Simulation summary

Cs2PbTe2 (Ibam, #72), under biaxial strain of +2.4% in the (001) plane, other dimensions fixed by DFT-r2SCAN (remark: doubtful) → hole eff. mass (directional harmonic avg.) 7.895 m_0
MgCd2Te3 (Cc, #9), under uniaxial strain of +1% in the [010] direction by EV93 → hole eff. mass (directional harmonic avg.) 0.348 m_0
Ba2SnI6 (R-3m, #166) by rev-vdW-DF2 (remark: doubtful) → hole eff. mass (directional harmonic avg.) 1.480 m_0
MgCoC4N4Se4 (I-4, #82) by DFT-r2SCAN (remark: doubtful) → hole eff. mass (directional harmonic avg.) 2.659 m_0